## regular Si-Si bond with added H and F near the interface of Si4O5N2 on Si(001), 1.0 angstroms inside the silicon from interface 1
HISS results
remark: one site in one model; not checked against measurements
reaction energy for passivation exchanging atoms with gas-phase H<sub>2</sub> and F<sub>2</sub>, Fermi level at mid-gap of Si, exothermic negative: -4.25 eV
passivation reaction energy (negative if exothermic) from HF (Fermi level at mid-gap of Si): -1.21 eV